Calculated properties

We ran HSE06 on Sr substituting for Ba in BaNi3 (space group P63/mmc) (1 in 8) and found that its substitutional energy is 0.00 eV.